Calculated properties

According to r²SCAN, tetragonal Sn2Fe10V2Ti3Ge2Sb (space group I4/mmm) has an incompressibility of 146 GPa. According to DD-r2SCANH with spin-orbit coupling, CaSeO4 (space group P2/c) has a calculated bandgap energy of 4.50 eV. At the r2SCAN+rVV10 level, monoclinic SnInSiSb (space group Pc) shows a magnetization M of 0.00 Bohr magnetons per atom. At the r²SCAN level, monoclinic Mo2BaO7 (space group P21/c) shows a mass per unit volume of 4.96 g/cm^3, an energy above the lowest-energy combination of other phases of 25 meV/atom and an atomization energy per atom of 5.78 eV per atom. According to r2SCAN+U, monoclinic MnSi2B2O8 (space group P21/c) (remark: the magnetic order is undecided) has a magnetization M of 0.00 Bohr magnetons per atom. At the r²SCAN level, cubic Mo2NbSc (space group Fm-3m) shows a mass per unit volume of 7.94 g/cm^3, an atomization energy per atom of 5.26 eV per atom and a density of states at the Fermi level of 1.45 per eV per atom. At the r2SCAN+rVV10 level, trigonal InCu5Se4 (space group P3m1) shows a mass per unit volume of 6.34 g/cm^3, an energy above the lowest-energy combination of other phases of 59 meV/atom, an atomization energy per atom of 3.66 eV per atom and a density of states at the Fermi level of 0.09 per eV per atom. According to r²SCAN, Ni4Ge3Si (space group P21/m) has a shear modulus μ of 75 GPa and a Young's modulus of 195 GPa. At the r2SCAN+rVV10 level, a (111)-oriented cubic AlLa3O surface (space group Pm-3m) shows an E_vac − EF of 3.26 eV. According to r2SCAN+U, LuNiO3 (space group P21/c) has an energy by which the lowest altermagnetic ordering is favored over its best non-AM competitor of -24.2 meV per magnetic atom. According to r²SCAN, CsCl-type LaIn (space group Pm-3m) has a ΔHf of -0.64 eV per atom. At the PBEsol+DMFT at 600 K with a fixed double counting level, orthorhombic Pd2RhCo2Fe (space group Amm2) (double counting: fixed, bands: pbesol, kelvin: 600) shows a spectral weight on magnetic ions normalised to the total at the poorer edge of the DMFT energy gap, assigned 0 if there is no gap or a broad band sets it of 0.00 % and a mean persistent Fe moment (DMFT) of 2.81 μB. At the r²SCAN level, Cu3IrO5 (space group P2/m) shows a mass per unit volume of 7.76 g/cm^3, an energy above the lowest-energy combination of other phases of 93 meV/atom, an atomization energy per atom of 4.40 eV per atom and a density of states at the Fermi level of 0.21 per eV per atom. At the r²SCAN level, monoclinic Sn2ZnV2 (space group Pm) shows a mass per unit volume of 6.64 g/cm^3, an energy above the lowest-energy combination of other phases of 90 meV/atom, an atomization energy per atom of 3.49 eV per atom and a density of states at the Fermi level of 0.28 per eV per atom. According to r2SCAN+U, monoclinic CrNi2CuO6 (space group P21/m) has a ΔHf of -1.30 eV per atom. According to r2SCAN+rVV10, Y2FeS4 (space group Pbam) has a max. atomic moment of 3.38 μB, a saturation magnetisation μ_0M_s of 0.00 T and an E(lowest non-FM order) − E(FM) of -15 meV per magnetic atom.